Computed values

Task: estimate the revTPSS result for neutral Rh_Sb in RhGaSb in F4̄3m (24-atom cell).
Answer: DOS within ~0.4 eV of EF 0.471 states/eV per atom

Q: What does r2SCAN+SOC give for neutral Ge_Sc (next to 2 As, 1 Ge and 3 Te) in Sc₆GeAs₂Te₃ in P1̄ (36-atom cell)?
A: The DOS within ~0.4 eV of EF is 0.354 states/eV per atom.

Task: estimate the DFT (PBEsol) result for a neutral Ti-on-Y antisite (site 1 of 2) in Y3TiGa12 in P4/mmm (32-atom cell).
Answer: DOS within ~0.4 eV of EF 0.419 states/eV per atom

Task: estimate the r2SCAN+D3(BJ) result for Nb_Ti in L12 TiPd₃ (1 in 8) (remark: doubtful).
Answer: DOS within ~0.4 eV of EF 0.948 states/eV per atom

Q: What does DFT (PBEsol) give for ordered LaCu₄Al₀.₅In₀.₅ in Immm?
A: The DOS within ~0.4 eV of EF is 0.538 states/eV per atom and the LaCu₄In–LaCu₄Al mixing energy (Cmmm endmembers as reference) is 3.645 meV per atom.

Task: estimate the HISS result for Zr substituting for Ta in TaMo6 in R-3 (1 in 5).
Answer: DOS within ~0.4 eV of EF 0.381 states/eV per atom

Q: What does DFT (PBEsol) give for Cr_Mo (site 1 of 2) in Ta₄NbMo₂C₇ in Cm (1 in 6)?
A: The DOS within ~0.4 eV of EF is 0.400 states/eV per atom, the spin polarization near EF is 3.80 %, the total spin moment ms of the cell is 1.652 μB and the highest spin moment of any atom is 1.631 μB.

Q: What does r2SCAN meta-GGA give for neutral Nᵢ in LaRh₆Ge₄ in P6̄m2 (33-atom cell)?
A: The DOS within ~0.4 eV of EF is 0.404 states/eV per atom.

Q: What does HSE06 hybrid DFT give for a neutral Pd-on-Zn antisite (4-fold site) in Ba2PdZn3Ga4 in P-4m2 (30-atom cell)?
A: The DOS within ~0.4 eV of EF is 0.387 states/eV per atom.

Q: What does HSE06 hybrid DFT give for neutral Sn_Ag (site 1 of 2) in Ag₂CuSnS₄ in I4̄ (32-atom cell)?
A: The DOS within ~0.4 eV of EF is 0.289 states/eV per atom.

Q: What does TM give for ZrTi3V2C6 in C2/m?
A: The DOS within ~0.4 eV of EF is 0.352 states/eV per atom.

Task: estimate the DFT (PBEsol) result for As_Ge (site 2 of 3) in Y₂CuNi₃Ge₄ in P4̄m2 (1 in 12).
Answer: DOS within ~0.4 eV of EF 0.463 states/eV per atom

Q: What does OFR2 give for neutral Nb_Si (site 1 of 3) in Ta₂NbSi₃C₆ in P3m1 (36-atom cell)?
A: The DOS within ~0.4 eV of EF is 0.198 states/eV per atom.

Task: estimate the r2SCAN meta-GGA result for Bi_Ge (site 4 of 4) in ordered Sn₀.₅Ge₀.₅ in Cm (1 in 16).
Answer: DOS within ~0.4 eV of EF 0.192 states/eV per atom

Q: What does r2SCAN meta-GGA give for Ga_Fe (next to 4 Fe, 3 Ni and 5 Pt) in Fe₅Pt₄Ni₄ in P1̄ (1 in 10)?
A: The DOS within ~0.4 eV of EF is 0.732 states/eV per atom, the spin polarization near EF is -63.43 %, the total spin moment ms of the cell is 35.69 μB and the highest spin moment of any atom is 3.240 μB.

Task: estimate the v2-sregTM result for Pd5BiAs in P4/mmm.
Answer: DOS within ~0.4 eV of EF 0.529 states/eV per atom